Simulation summary

r2SCAN gives AuCd2InS4 (I-42m, tetragonal) an E_f of -0.62 eV atom⁻¹.